Ru2Al3 (space group I4/mmm), scandium diffusion by exchange with a vacancy, on Al's site, paired with a vacancy of Al by PBEsol on r2SCAN geometries (remark: the same calculation in r2SCAN missed its lab check; an upper bound) -> diffusion activation energy at constant vacancy concentration 1.08 eV
IrAl (space group Pm-3m), La migration by the vacancy mechanism, on Al's site, paired with a vacancy of Al by PBEsol on r2SCAN geometries (remark: the same calculation in r2SCAN missed its lab check; an upper bound) -> diffusion activation energy at constant vacancy concentration 1.92 eV
RuSi (space group Pm-3m), platinum diffusion by exchange with a vacancy, on Si's site, paired with a vacancy of Si by PBEsol on r2SCAN geometries (remark: the same calculation in r2SCAN missed its lab check; an upper bound) -> diffusion activation energy at constant vacancy concentration 2.67 eV
NbSi2 (space group P6222), rhodium diffusion by exchange with a vacancy, on Si's site, paired with a vacancy of Si by RPBE on r2SCAN geometries (remark: the same calculation in r2SCAN missed its lab check) -> diffusion activation energy at constant vacancy concentration 0.46 eV
IrSi (space group Pnma), Pt migration by the vacancy mechanism, on Ir's site, paired with a vacancy of Ir, axes b < a < c by DFT (r2SCAN) (remark: this method missed its lab check; an upper bound) -> diffusion activation energy at constant vacancy concentration 3.05 eV
HfC (space group Fm-3m), silver diffusion by exchange with a vacancy, on C's site, paired with a vacancy of C by optB86b-vdW on r2SCAN geometries (remark: the same calculation in r2SCAN missed its lab check) -> diffusion activation energy at constant vacancy concentration 3.63 eV
Ni2Al3 (space group P-3m1), niobium diffusion by exchange with a vacancy, on Ni's site, paired with a vacancy of Ni by DFT (r2SCAN) (remark: this method missed its lab check; may not be converged with the cell's size; an upper bound) -> diffusion activation energy at constant vacancy concentration 0.92 eV
Ti5Si3 (space group P63/mcm), Sb migration by the vacancy mechanism, starting from Sb on Ti's site and a vacancy of Ti, whose lowest pair has Sb moved to Si's site by optB86b-vdW on r2SCAN geometries (remark: the same calculation in r2SCAN missed its lab check; an upper bound) -> diffusion activation energy at constant vacancy concentration 1.90 eV
MoC (space group P-6m2), indium diffusion by exchange with a vacancy, on Mo's site, paired with a vacancy of Mo by RPBE on r2SCAN geometries (remark: the same calculation in r2SCAN missed its lab check) -> diffusion activation energy at constant vacancy concentration 2.65 eV